DFT results

crystal; symmetry; system; method; result
strontium vanadium tungsten oxide (Sr4V6WO16); I-43m; -; DFT-r2SCAN; largest on-site spin moment 1.850 μ_B
SnZnSeTe; P3m1; -; PET-MAD-S 1.6 (machine-learned potential); formation energy -0.38 eV per atom
Sc-Mo-Ga compound ScMoGa2; Pmm2; (001) biaxial strain, ε_∥ = +2%, ε_⊥ = 0; PET-OMat-S (machine-learned potential); "energy difference ΔE with respect to the unstrained lattice 11.70 meV per atom; average in-plane normal stress (+ tensile, − compressive) 5.064 GPa"
SnPbBr4; P2/m; -; rev-vdW-DF2; electron effective mass m* 0.39 m0